Co2Pt9 (I4/mmm)
functional: r2SCAN meta-GGA
E$_{f}$: -0.1 eV/atom